| crystal | system | functional | remark | XPS chemical shift of Hf 4f7/2 from the substrate component [eV] |
|---|---|---|---|---|
| hydroxylated monoclinic HfO2(-111), with 2.3 terminal OH, 2.3 bridging OH and 2.3 H2O per nm² | surface Hf atom (bonded to 7 O; 2.6 Å below the surface's top heavy atom; one of 9 alike) | PBEsol ΔSCF on r2SCAN+rVV10 geometries | its lab check passed, but had no case like this; less sure for a transition metal in a compound | 0.18 |